Computed values

The (001) facet of orthorhombic K2CaSnO4 in Pbcm, no. 57 was studied in band alignment in G0W0 (on r2SCAN's bands) (remark: about 3.9 eV more on a face of like energy), where its G0W0 ionization potential of the most stable surface equals 2.86 eV and its EA (G0W0) equals -2.33 eV. Within HSE, TlTaO4 in P2/c is found to have a calculated direct band gap of 3.89 eV. Within r²SCAN, ScGaO3 in R3c is found to have a bulk modulus B of 194 GPa. orthorhombic Sc5PdGe2 in Cmcm, no. 63 was studied in revTPSS, where its magnetic moment equals 0.00 μ_B/atom. orthorhombic Ta3Co3GaSn2 in Imm2, no. 44 was studied in r²SCAN, where its ΔEf equals -0.19 eV per atom. Within r²SCAN, the (001) facet of orthorhombic TaNbIr in Cmmm, no. 65 (remark: on the first side of (001), next to Nb and Ta) is found to have a ΔE‡_diss from CH4(g) (r²SCAN) of 0.31 eV, a dissociation barrier of adsorbed CH4 (r2SCAN) of 0.56 eV, a transition-state (TS) energy for CH4 splitting at the r2SCAN level of 0.31 eV and an EFS(CH4 dissociation, adjacent fragments, r²SCAN) of -0.63 eV. Cu2NiAlS4 in I-4 was studied in HSE, where its calculated direct band gap equals 0.40 eV. monoclinic CaBi4O9 in P2/c, no. 13 was studied in r2SCAN+rVV10, where its mass density equals 8.38 g/cc, its energy relative to the most stable decomposition products equals 25 meV atom⁻¹ and its cohesion energy equals 4.20 eV per atom. Within r²SCAN, cubic HfRh3 in Pm-3m, no. 221 is found to have a bulk modulus B of 240 GPa. PbNiO3 in R-3 was studied in HSE, where its calculated direct band gap equals 1.61 eV, its mass density equals 8.78 g/cc and its energy relative to the most stable decomposition products equals 42 meV atom⁻¹. Li2SnBr6 in P42/mnm was studied in r²SCAN, where its magnetic moment equals 0.00 μ_B/atom. Within r²SCAN, the (101) facet of orthorhombic HfMnSi in Pnma, no. 62 is found to have a specific surface energy of 2.37 J m⁻². CsCo3S4 in P6/mmm was studied in r²SCAN (remark: the magnetic order is undecided), where its largest atom-resolved magnetic moment equals 1.59 μ_B and its volume magnetization μ0M equals 0.25 T. Within DD-RSH-CAM with spin-orbit coupling, MgZnS2 in I-42d is found to have a calculated bandgap of 4.79 eV. rock-salt YSe was studied in r²SCAN, where its calculated bandgap equals 0.00 eV. Experiment gives it a band gap of 0 eV (a metal, no gap). Within r2SCAN+rVV10, hexagonal WTe in P6_3/m, no. 176 is found to have a mass density of 9.48 g/cc, an energy relative to the most stable decomposition products of 55 meV atom⁻¹, a cohesion energy of 5.48 eV per atom and a DOS at the Fermi level of 0.55 per eV per atom. Within r²SCAN, Ti2RuAg2 in I4/mmm is found to have an average volume per atom of 16.2 Å³ per atom. monoclinic KTe4 in P2_1/c, no. 14 was studied in r2SCAN+rVV10, where its magnetic moment equals 0.00 μ_B/atom. hexagonal Ni3Ge2Sb in P6/mmm, no. 191 was studied in DFT-LDA, where its modulus of rigidity (G) equals 68 GPa and its Young's modulus equals 178 GPa. Within r2SCAN+rVV10, cubic AgNO3 in P4_332, no. 212 is found to have a magnetic moment of 0.00 μ_B/atom. Within r²SCAN, tetragonal Fe7Rh2Al in P4/mmm, no. 123 is found to have an average volume per atom of 12.4 Å³ per atom. triclinic SrCu15ZnGa15Te32 in P1, no. 1 was studied in HSEsol, where its mass density equals 5.97 g/cc and its energy relative to the most stable decomposition products equals 27 meV atom⁻¹. Within r²SCAN, the (100) facet of cubic Cu24Al7Te in Pm-3m, no. 221 is found to have a specific surface energy of 1.39 J m⁻². tetragonal NiZnAs in P4/nmm, no. 129 was studied in r²SCAN, where its modulus of rigidity (G) equals 50 GPa and its Young's modulus equals 132 GPa.